Calculated properties

| Compound | Symmetry | Case | experiment | Theory | Result |
|---|---|---|---|---|---|
| full-Heusler Co₂FeAl | - | - | a = 5.73 Å (bulk) | DFT (r2SCAN) | lattice constant a 5.656 Å |
| hcp Ru | P63/mmc | - | a = 2.706 Å (close-packed hexagonal, 298 K), density = 12.41 g/cm³ (hexagonal, 293 K) | DFT (r2SCAN) | lattice constant a 2.709 Å; lattice constant c 4.264 Å; density 12.39 g/cm³; mean distance to the nearest neighbour 2.644 Å; mean distance from Ru to its 12 nearest neighbours 2.676 Å |
| HfSn₃S₄Se₄ | P1 | Br_{S} (site 1 of 3), 1/12 substitution | - | r2SCAN+D3(BJ) | lattice constant a 6.532 Å; lattice constant b 7.222 Å; lattice constant c 7.208 Å; mean distance from the doped site to its 3 nearest neighbours 2.895 Å; change in volume per atom 1.688 % |
| RuCoNiAl | I-4m2 | - | - | DFT (r2SCAN) | lattice constant a 3.586 Å; lattice constant c 7.678 Å |